compound & case & method & remark & result \\
\hline
gas-phase reaction BH2(OMe) → BH(OMe) + H & - & r2SCAN-D4//PBE0-D3(BJ) & not checked against measurements & bond dissociation enthalpy at 298 K 415.1 kJ/mol \\
gas-phase reaction TiCl3(OEt) → TiCl3(OH) + C2H4 & - & transition-state theory on CCSD(T)//PBE0-D3(BJ) & not checked against measurements & log10 of the high-pressure rate constant in s⁻¹ (200 °C) -12.3; log10 of the high-pressure rate constant in s⁻¹ (300 °C) -7.7; log10 of the high-pressure rate constant in s⁻¹ (400 °C) -4.5 \\
unimolecular decomposition of CBr$_{2}$(g) to CBr(g) and Br(g) & - & ωB97M-V//ωB97X-D3(BJ) & not checked against measurements & bond dissociation energy at 0 K 2.63 eV \\
non-crystalline SiO$_{2}$ with 4.1 surface OH groups per square nanometer & reaction C2H2N3* + H2 → triazole + H* at a full inhibitor layer of 1,2,4-triazole (bound by triazole + OH* → C2H2N3* + H2O; 3.4 per nm²), 1.45 nm² surface unit cell, gas-phase pressure of 10 Pa & transition-state theory on r2SCAN+rVV10 & this method missed its lab check on layers' densities and losses; one patch of a glass that a learned potential made; the slab has a lower form & Arrhenius activation energy of the reaction from the adsorbed state (250 °C) 1.33 eV; log10 of the prefactor of the reaction from the adsorbed state in s⁻¹ (250 °C) 10.6; log10 of the rate constant of the reaction from the adsorbed state in s⁻¹ (250 °C) -2.3; log10 of the reverse rate constant in s⁻¹ (250 °C) 1.1; Arrhenius activation energy of desorption of the gaseous product (250 °C) 0.58 eV; log10 of the prefactor of desorption of the gaseous product in s⁻¹ (250 °C) 16.3 \\
fluorinated wurtzite ZnO(10-10), with 11.9 F per nm² & surface Zn atom (bonded to 2 O and 2 F; 1.2 Å below the surface's top heavy atom; one of 4 alike) & r2SCAN ΔSCF on r2SCAN+rVV10 geometries & its lab check passed, but had no case like this; the surface is metastable, as it has a lower form & core-level Zn 2p3/2 binding-energy shift (relative to the substrate's own line) 0.27 eV; initial-state part of the Zn 2p3/2 shift (relative to the substrate's own line) -0.48 eV; final-state (screening) part of the Zn 2p3/2 shift (relative to the substrate's own line) 0.75 eV \\
amorphous Si2N2O with 1.7 NH2, 3.4 OH and 3.4 NH per nm² & etch step (*NH)2(*O)SiF + HF(g) → (*NH)2SiF2 + *OH (HF breaking the Si-O back bond), at the Si that starts bonded to F at 1.59, O at 1.64, N at 1.69 and N at 1.71 Å, whose 1.64 Å bond breaks, 1.18 nm² cell & rev-vdW-DF2//r2SCAN+rVV10 & not checked against measurements; one patch of a glass that a learned potential made; one site of one small amorphous model; the surface is metastable, as it has a lower form & adsorption energy before reaction (negative if bound) -0.42 eV; reaction energy (from the separated reactants to the product, at the best site found) -0.74 eV \\
decomposition of surface-bound CH$_{2}$CCH to surface-bound CH$_{2}$CC and hydrogen adatom on Cu(111) & - & rev-vdW-DF2 & this method missed its lab check & activation barrier from the adsorbed reactant 1.43 eV \\
(Zn, V)-codoped w-AlN with Zn on 8.33% and V on 4.17% of cation sites & 0 GPa, one Al$_{42}$Zn$_{4}$V$_{2}$N$_{48}$ quasirandom supercell, spatially uniform +P to −P switching through P6_3/mmc & LDA & not checked against measurements & switching barrier 182.7 meV per formula unit; energy of the reversed state relative to the start, with the dopants left in place 3.7 meV per formula unit; spontaneous polarization (half the charge switched along c) 135.0 μC/cm² \\